DFT results

[PET-MAD, on structures that it relaxed and DFT didn't] ScFe2SiC (Cmcm), (102) face (remark: on (102), with the saddle 0.17 eV below the gas): dissociative adsorption barrier of gas-phase H2O (MLIP, on MLIP-relaxed structures) = 0.00 eV
[r2SCAN+rVV10] Li2AuSb (F-43m), (110) face: vacuum work function = 3.52 eV
[DFT-r2SCAN] W7Mo (Im-3m), point defect N_i: binding energy for single-N insertion = -1.20 eV, relaxation volume of one N interstitial = 8.0 Å3, N-induced change in net cell magnetic moment (one atom added) = 0.00 μ_B
[DFT-r2SCAN] TaFeSi (Pnma): enthalpy of formation = -0.53 eV per atom
[DFT-r2SCAN] Mo12GeSi3 (Pmmm): incompressibility = 262 GPa
[DFT-r2SCAN] Sc3P2Se (P-3m1), (10-12) face (remark: on (10−12), N next to Sc, H to P and Sc): NH3 dissociation barrier relative to the adsorbed molecule at the r2SCAN level = 1.40 eV, r²SCAN barrier height E_b for dissociative chemisorption of gaseous NH3 = 0.34 eV, dissociative chemisorption energy of NH3 with fragments on neighbouring sites at the r²SCAN level = 0.23 eV, energy of the NH3 dissociation transition state with the r2SCAN functional = 0.338 eV
[DFT-r2SCAN] Mg3Zn11 (P-6m2), (10-10) face (remark: on the MgZn side of (10−10), C next to Mg, H to Mg and Zn): r²SCAN barrier height E_b for dissociative chemisorption of gaseous CH4 = 1.769 eV, CH4 dissociation barrier relative to the adsorbed molecule at the r2SCAN level = 1.86 eV, energy of the CH4 dissociation transition state with the r2SCAN functional = 1.77 eV, dissociative chemisorption energy of CH4 with fragments on neighbouring sites at the r²SCAN level = 0.86 eV
[DFT-r2SCAN] ThAs (Fm-3m), (100) surface: vacuum work function = 3.04 eV
[r2SCAN+rVV10] Ba4TiBi4 (P-43n): net spin moment = 0.00 Bohr magnetons per atom
[DFT-r2SCAN] orthorhombic bismuth metasilicate (Cmc21): ε_s = 35.8 [measured: static permittivity 30 (orthorhombic)]
[r2SCAN+U+rVV10] ZnWO4 (P2/c): incompressibility = 170 GPa [measured: bulk modulus 145 GPa (wolframite)]
[DFT-r2SCAN] Zr2V2C3 (C2/m), point defect Co_i: binding energy for single-Co insertion = -2.44 eV, relaxation volume of one Co interstitial = 11.2 Å3, Co-induced change in net cell magnetic moment (one atom added) = 1.32 μ_B
[DFT-r2SCAN] Sn5Te6 (R-3m): shear modulus = 10 GPa, Young's modulus (Y) = 28 GPa
[DD-RSH-CAM with spin-orbit coupling] inverse spinel Zn2SnO4 (Imma): calculated lowest direct band-to-band transition energy minus band gap in DD-RSH-CAM = 0.00 eV
[DFT-r2SCAN] MgCoGe2 (Cmcm), (111) face, spin-unpolarized: vacuum work function = 4.21 eV
[DFT-r2SCAN] beta-magnesium silver antimonide, (001) face: vacuum work function = 3.75 eV